compound  system  theory  remark  result
OH-terminated α-cristobalite SiO₂(101) bearing 4.9 single Si–OH groups per square nanometer  Cl atom (in ClHOSb; bonded to Sb) of the adsorbed product of the step O-SbCl2* + H2O → O-SbCl(OH)* + HCl (earlier: SbCl3 binds at O-H and loses Cl as HCl), coverage 0.61 per nm²  r²SCAN on r²SCAN+rVV10 geometries  the product may have lower forms; less sure, as electrons probably drifted into a level that the hole pulls down  Bader atomic charge q(Cl) in the core-hole final state, hole charge counted 0.12 e; increase in the adsorbate's Bader electron population with the core hole (an overestimate of the charge transfer) 0.14
monoclinic hafnium oxide  Br substitutional on O, charge 0, spin 1/2, on the O site with 3 Hf at a mean 2.08 Å, about C1 symmetry, nucleus: Hf with 7 O at 2.04 to 2.23 Å, 3.24 Å from the atom with the most spin  HSE06  -  Voronoi atomic spin population ρ 0.034 electrons; Nd↑ − Nd↓ in the atom's PAW sphere 0.033 electrons